Within ωB97M-V//PBE0-D3(BJ), the gas-phase reaction BCl2(NCO) → BCl2 + NCO (remark: not checked against measurements) is found to have a bond strength as the dissociation enthalpy at T = 298 K of 558.2 kJ mol⁻¹, a reaction Gibbs energy, Δ<sub>r</sub>G, at T = 298 K and p = 1 bar of 510 kJ mol⁻¹, a reaction Gibbs energy, Δ<sub>r</sub>G, at T = 500 K and p = 1 bar of 475 kJ mol⁻¹ and a reaction Gibbs energy, Δ<sub>r</sub>G, at T = 700 K and p = 1 bar of 441 kJ mol⁻¹.
The reaction O-H* + Ru(EtCp)2 → O-Ru(EtCp)* + EtCpH (Ru(EtCp)2 = bis(ethylcyclopentadienyl)ruthenium) at a full inhibitor layer of benzoic acid (bound by PhCOOH + OH* → C7H5O2* + H2O; 0.7 per nm²) on amorphous SiO<sub>2</sub> with a methylated surface, used as a model of SiOCH, having 2.8 Si-CH<sub>3</sub> and 1.4 OH per square nanometer (1.45 nm² supercell) was studied in rev-vdW-DF2//r2SCAN+rVV10 (remark: not checked against measurements; one patch of a glass that a learned potential made; the separated products may be too high; the slab may have a lower form), where its ΔE<sub>rxn</sub> (separated reactants → separated products) equals 2.39 eV.
a peroxide-type STH defect (q = +2) in a-InGaZnO (In/Ga/Zn = 1/1/2) (Fermi level at the conduction band minimum, against the perfect film) was studied in hybrid DFT (HSE06) (remark: a learned potential made the glass; not checked against measurements, and a related check on crystals missed), where its standard deviation over sites at the top of the valence band of the formation energy (charge +2) equals 0.20 eV.
Germanium on the nitrogen site in wurtzite gallium nitride (charge 0, spin 1/2, about C1 symmetry, nucleus: Ga with 4 N at 1.93 to 1.95 Å, 5.0 Å from the atom with the most spin) was studied in r2SCAN on HSE06 geometries, where its ⁶⁹Ga nuclear quadrupole coupling eQV_zz/h equals -6.79 MHz and its atomic spin population (Voronoi partitioning) equals 0.007 electrons.
Within DFT (r2SCAN), ruthenium aluminide [Pm-3m, No. 221] ((110)[001] shear with a fixed superimposed hydrostatic pressure of 4 GPa, other stresses relaxed to their hydrostatic values, stress and strain in excess of the hydrostatic preload) (remark: not checked against measurements; run without spin, though a magnetic state lies lower at the highest stress; approximate; only a few wavevectors were tested) is found to have an ideal strength (true stress, limited by phonon instability) of 19.1 GPa and a shear strain (engineering) at the first loss of stability of 18.3 %.
the gas-phase reaction IrF6 → IrF5 + F was studied in PBE0-D3(BJ) (remark: not checked against measurements), where its bond strength as the dissociation enthalpy at T = 298 K equals 306.8 kJ mol⁻¹ and its ΔS(298 K, 1 bar) for the reaction equals 175 J/(mol K).
Co substituting for Cd at the I2 intrinsic stacking fault on (0001) in cadmium sulfide [P6<sub>3</sub>mc, No. 186] (charge state 0) was studied in DFT (r2SCAN) (remark: not checked against measurements), where its E<sub>seg</sub> at the site nearest the fault plane, negative for binding equals -0.015 eV and its Δγ per 1% of sites (dilute random solution estimate) equals -0.6 mJ/m².
the formation of Ta(HBr)(NH)Br<sub>2</sub>* from Ta(NH<sub>2</sub>)Br<sub>3</sub>* on the N-terminated (10-11) facet of ε-phase TaN was studied in r2SCAN+rVV10//rev-vdW-DF2 (remark: this method puts whole depositions too far uphill), where its reaction energy with each species adsorbed separately equals 1.34 eV.
The etch step (*Ge)2(*SiCl)SiCl + HCl(g) → (*Ge)(*SiCl)SiCl2 + *GeH (HCl breaking the Si-Ge back bond; Ge in place of two of the site's Si neighbours) on Cl-terminated Si(100)-(2×1) (one Cl per dimer atom) (1.18 nm² surface cell) was studied in HSE06-D3(BJ)//r2SCAN+rVV10 (remark: not checked against measurements), where its E<sub>ads</sub> of the reactant (negative if bound) equals -0.16 eV and its reaction energy from separated reactants to product equals 0.31 eV.
Within BEEF-vdW on rescaled rev-vdW-DF2 geometries, a single Cu-for-Mo substitution 0.1 Å deep in the Mo/Si-terminated (110) slab of tetragonal MoSi<sub>2</sub> (remark: the same calculation in rev-vdW-DF2 missed its lab check on pure metals) is found to have a substitution energy of Cu for Mo relative to bulk Cu and bulk Mo of 0.51 eV and a ΔE<sub>seg</sub> (this site minus the equivalent site at 4.6 Å depth) of -2.72 eV.
Within DFT (PBEsol), Ruddlesden-Popper Ca2ZrO4 (stress-free, space group Pbca, the ideal Ruddlesden-Popper cell's axes a ≤ b) is found to have a lattice parameter along the a axis of 4.043 Å, a b lattice parameter of 4.043 Å, a cell parameter along the c axis of 11.738 Å and a volume per formula unit of 95.88 Å^3.
Within ωB97M-V/SMD//B3LYP-D4, the first transition state in the aqueous cleavage of the Si-O bond of Si(OH)3-OAs(OH)2 (a cluster model of arsenic-doped oxide) by water (3 further explicit waters, in pure water, associative path; at this point: Si-O forms) is found to have a Si-O Wiberg bond order (bond to the leaving group) of 0.67, an intrinsic atomic orbital partial charge on the central silicon atom of 1.88 e, a partial charge on the leaving oxygen from intrinsic atomic orbital analysis of -0.96 e and a Wiberg index for the partially formed Si-O bond of 0.17.
Within rev-vdW-DF2, the elementary step *Al(CH<sub>3</sub>CH(CH<sub>2</sub>)CH<sub>3</sub>)Cl → *Al(CH<sub>3</sub>CH(CH<sub>2</sub>)CH<sub>3</sub>) + *Cl on the Al termination of Al<sub>3</sub>Ti(110) (remark: this method missed its lab check; the top lies below the separated reactants or products) is found to have an activation energy from the adsorbed reactant of 0.22 eV.
an isolated slab with 5 metal-atom layers built from bulk ferroelectric Pca21 ZrO<sub>2</sub> in the (111) orientation (clean slab at +1.5% equibiaxial strain, polar axis along [001]) was studied in r2SCAN+rVV10 (remark: not checked against measurements; the k-mesh can miss a band edge), where its ionization potential of the positively poled surface equals 5.83 eV, its VBM depth below the vacuum level of the negative polar face equals 7.01 eV, its depth of the conduction band minimum below the vacuum level of the positive polar face equals 2.78 eV, its electron affinity of the negative polar surface equals 3.96 eV and its calculated bandgap energy (counting any surface states) equals 3.05 eV.
Within r2SCAN+rVV10, BuSH adsorbed on amorphous Si3N4 with 4.3 NH2 and 4.3 NH per nm² (coverage 0.86 × 10¹⁴ cm⁻², molecular state) (remark: one small patch, and a learned potential made the glass; the surface is metastable, as it has a lower form) is found to have a smallest H-acceptor separation among adsorbate-donated S-H···N hydrogen bonds of 2.05 Å and a largest Δr(S–H) upon adsorption of 0.027 Å.
adsorbed CH<sub>3</sub>CH<sub>2</sub>CH<sub>3</sub> on Ru(10-11) was studied in rev-vdW-DF2 (remark: this method missed its lab check on binding energies), where its harmonic free energy of adsorption at 10 Pa and 200 °C equals 0.61 eV, its harmonic free energy of adsorption at 10 Pa and 300 °C equals 0.83 eV and its harmonic free energy of adsorption at 10 Pa and 400 °C equals 1.05 eV.